crystal  theory  closest Ru contact distance at the base of the step [Å]  Bader charge at the step's foot [e]  magnitude of the Hirshfeld spin moment at the step's foot [μB]
isolated Ag adatom on Ru(0001) at an A step (square microfacet)  DFT (PBEsol)  2.73  -0.04  0.00